Formula, Space group, System, Theory, Result
GeSiCSn, I212121, "+2% uniaxial strain along [010], other dimensions held", evGW@r2SCAN, calculated band gap 0.92 eV
NaBiSTe, R3m, -, r2SCAN, formation energy -0.75 eV/atom